Calculated properties

InAlSb2 in R3m, (11-20) surface, 9.1 Å film by PBEsol (remark: doubtful: it includes the strain energy of another functional's geometry) => γ<sub>surf</sub> 0.51 J/m^2
(11-20) HgZnBiBr surface in P3m1, #156, 9.4 Å film by PBE => ionization potential 4.66 eV
rock-salt RbCl in Fm-3m, #225 by PBEsol (remark: doubtful) => m<sub>h</sub>* (harmonic average over directions) 1.638 m_0
InGa<sub>2</sub>P<sub>3</sub> in I-4m2, #119, Ge on the Ga site, 1 in 10 by PBEsol => cell parameter a 3.957 Å, lattice constant c 16.82 Å, average bond length at the dopant site (4 nearest neighbors) 2.411 Å, per-atom volume change ΔV/V<sub>0</sub> 0.856 %
Sr<sub>2</sub>HfTiO<sub>6</sub> in I4/m, #87 by PBEsol (remark: doubtful) => effective mass of electrons 0.77 m_0
(11-20) hexagonal La<sub>2</sub>O<sub>3</sub> surface in P-3m1, #164, 7.8 Å film by PBEsol => ionization potential 3.99 eV
Zn3GeO4 in R3m by SevenNet-0 (machine-learned potential) => volume per atom 12.8 Å3/atom
IrCo2 in P-3m1, (11-20) surface, 6.6 Å film by r2SCAN => magnetization M 1.51 μB per atom